First-principles data

| Compound | System | Method | Calculated least direct gap [eV] | measured |
|---|---|---|---|---|
| zinc blende CuI | r2SCAN+rVV10 optimized structure | r2SCAN0 | 3.72 | band gap = 3.1 eV (γ, direct) |